Task: estimate the N12 result for ZrRuTe (F-43m) (+2.4% uniaxial strain along [111]) (remark: without LO-TO splitting).
Answer: maximum zone-center phonon frequency (no LO-TO splitting) 222 cm^-1

Q: What does LDA give for H (P63/mmc) (at 2 GPa) (remark: without LO-TO splitting)?
A: The maximum zone-center phonon frequency (no LO-TO splitting) is 4164 cm^-1.

Task: estimate the PBEsol result for monoclinic Be₄SO₃ (Cm).
Answer: conduction-band effective mass 0.52 m_0

Task: estimate the PBEsol result for trigonal TiCuB (P3̄m1).
Answer: elastic tensor component C33 254.2 GPa, elastic tensor component C44 76.05 GPa, Drude plasma energy ħω_p averaged over directions 3.112 eV, ħω_p,ab 3.605 eV, free-carrier plasma energy in the c direction 1.751 eV and ⟨ρλ⟩ (orientational average) 17.94 10⁻¹⁶ Ω m²

Q: What does r2SCAN+rVV10 give for Hf2TiV6Mn3 (Immm)?
A: The calculated energy gap is 0.00 eV.

Task: estimate the PBEsol+DMFT result for CsLiPdF6 (P312).
Answer: largest long-lived d-shell local moment in the paramagnetic state 0.006 μ_B and maximum instantaneous local moment of a d shell 1.004 μ_B

Task: estimate the MS-B86bl result for orthorhombic ZnSc₂In (Pmmm).
Answer: E_f -0.46 eV per atom

Q: What does PBEsol give for orthorhombic vanadium(IV) selenide (VSe₂) (Pbca)?
A: The cell volume per atom is 18.0 A^3/atom.

Task: estimate the HSE06 result for MoS2 (R-3m) (on the lattice of HfS2).
Answer: calculated energy gap 0.00 eV

Q: What does DD-r2SCANH give for 2H-stannic sulfide?
A: The calculated energy gap is 2.65 eV.
Measurements on SnS2 (P-3m1) find a band gap of 2.2 eV (CdI2 type, berndtite).

Q: What does PBEsol give for orthorhombic LiSc₂O₃H (Immm)?
A: The E_f is -2.51 eV per atom.

Q: What does LDA give for cubic LiScAgAl (F4̄3m) (remark: without LO-TO splitting)?
A: The maximum zone-center phonon frequency (no LO-TO splitting) is 382 cm^-1.

Task: estimate the r2SCAN result for orthorhombic Mg₃MoP₄ (Pmn2₁) (remark: doubtful).
Answer: reciprocal of the direction-averaged inverse hole effective mass 0.749 m_0

Q: What does DSH give for orthorhombic LiMgGaO₃ (Imm2)?
A: The calculated energy gap is 6.77 eV.

Q: What does HSE06 give for tetragonal MoPt₃ (P4/mmm)?
A: The N(E) within ~0.2 eV of E_F is 0.571 states/eV per atom and the mean magnitude of the group velocity on the Fermi surface is 6.839 10⁵ m/s.

Q: What does r2SCAN give for Ga3Al2P3As2 (Imm2)?
A: The ρ_calc is 3.941 g/cm³, the ⟨d_NN⟩ is 2.390 Å, the a-axis length is 3.923 Å, the b is 3.923 Å, the cell parameter along the c axis is 27.70 Å and the mean distance between the gallium site and the 4 closest atoms is 2.406 Å.